## Mo [Im-3m], Si_Mo + O_i defect complex, 108-site cell, 1.73 Å separation, no common host neighbours, O with 5 Mo neighbours
r2SCAN results
closest O-Mo contact: 2.06 angstrom